Simulation summary

When orthorhombic Rb2NaAgTiSe4 (C222, no. 21) is calculated with optB88-vdW, the ΔE_f is -1.1 eV per atom.